| crystal | system | theory | remark | computed band gap (counting any defect levels) [eV] |
|---|---|---|---|---|
| In-substituted Al₀.₆₇Sc₀.₃₃N in the rocksalt structure (In cation-site fraction 8.33%) | 0 GPa, Al₂₈Sc₁₆In₄N₄₈ quasirandom supercell, single configuration | DFT-LDA | the same calculation in HSE06 missed its lab check | 1.4 |